DFT results

DFT-LDA run on Ni2PdRhGe2 in P4mm, uniaxially strained by -0.75% along [100] finished: DOS within ~0.2 eV of EF = 0.397 states/eV per atom
DFT-LDA run on Pd7Fe in Fm-3m, (110) in-plane biaxial strain of +2.25% finished: DOS within ~0.2 eV of EF = 1.351 states/eV per atom, spin polarization near EF = -27.12 %, max. atomic spin moment ms = 3.306 μB, magnetocrystalline anisotropy energy (positive for an easy axis) = -0.003 meV/atom, MCA energy density (+ easy axis, − easy plane) = -0.031 MJ/m³, orbital moment of the most magnetic element = 0.076 μB
r2SCAN meta-GGA run on ordered Sn0.625Si0.375 in P-4m2, +3.38% [110]/[001] shear strain finished: DOS within ~0.2 eV of EF = 0.081 states/eV per atom, strain-induced change in total energy = 4.077 meV/atom, shear stress τ = 1.330 GPa
r2SCAN meta-GGA run on HfNb3C2P2 in P3m1 finished: DOS within ~0.2 eV of EF = 0.244 states/eV per atom
DFT (PBEsol) run on Sc5In4Ge in P4/mmm, -3% biaxial strain in the (110) plane finished: DOS within ~0.2 eV of EF = 1.062 states/eV per atom, strain-induced change in total energy = 17.36 meV/atom, half-trace of the in-plane stress tensor (compression negative) = -4.830 GPa
WC+SOC run on SnCu2Pd2 in C2/m, (001) in-plane biaxial strain of +2% finished: DOS within ~0.2 eV of EF = 0.404 states/eV per atom
AM05+SOC run on Fe2Co3Ge in P-3m1 finished: DOS within ~0.2 eV of EF = 0.892 states/eV per atom, max. atomic spin moment ms = 2.722 μB, magnitude of the largest atomic orbital magnetic moment = 0.063 μB
LAK run on Mo finished: DOS within ~0.2 eV of EF = 0.543 states/eV per atom, average vF = 8.118 10⁵ m/s
AM05 run on Sn2PdBa in C2/c finished: DOS within ~0.2 eV of EF = 0.586 states/eV per atom
r2SCAN+D3(BJ) run on BiAg3Se4 in I-42m finished: DOS within ~0.2 eV of EF = 0.470 states/eV per atom
r2SCAN-L run on CaYZn2Ga2 in P-3m1, +1% biaxial strain in the (0001) plane finished: DOS within ~0.2 eV of EF = 0.395 states/eV per atom
DFT (PBEsol) run on L12-ordered Pt3Cr finished: DOS within ~0.2 eV of EF = 1.181 states/eV per atom, average vF = 2.991 10⁵ m/s, spin polarization near EF = 58.36 %, GH = 114.0 GPa, E_Hill = 299.2 GPa, stiffness matrix element C11 = 382.9 GPa
r2SCAN meta-GGA run on V2NiSe6 in C2/m finished: DOS within ~0.2 eV of EF = 0.289 states/eV per atom
AM05 run on IrTiSr2O6 in C2/m, in the Sr2HfIrO6 lattice finished: DOS within ~0.2 eV of EF = 0.461 states/eV per atom
HSE06 hybrid DFT run on AuRh7 in Fm-3m, -1.2% uniaxial strain along [110] finished: DOS within ~0.2 eV of EF = 1.072 states/eV per atom, strain-induced change in total energy = 2.071 meV/atom, uniaxial normal stress (compression negative) = -4.119 GPa
DFT (PBEsol) run on Co2La in Fd-3m, ferromagnetic (remark: doubtful) finished: DOS within ~0.2 eV of EF = 1.359 states/eV per atom, spin polarization near EF = -13.79 %